reaction SiH* → H* + Si* on Si-terminated HfSi(210) (axes b < c < a)
functional: harmonic transition-state theory on RPBE//rev-vdW-DF2
log₁₀ of the forward rate constant kf (s⁻¹) at 200 °C: 10.1
log₁₀ of the forward rate constant kf (s⁻¹) at 300 °C: 10.7
log₁₀ of the forward rate constant kf (s⁻¹) at 400 °C: 11.1
log10 of the reverse reaction rate per site in s⁻¹ at unit coverages and 300 °C: 9.7

amorphous 4:2:3 indium-gallium-zinc oxide, O atom (bonded to 4 Zn; 2.54 Å from the defect) at interstitial H (charge -1; as H on metal; nearest metals In at 1.8 Å, Zn at 2.3 Å, In at 2.8 Å, Zn at 3.0 Å and Zn at 3.1 Å)
functional: r2SCAN meta-GGA
remark: such values missed their lab check; a learned potential made the glass; usually not the lowest form at this charge
¹⁷O quadrupolar coupling constant C_Q: -2.74 MHz
EFG asymmetry parameter η: 0.78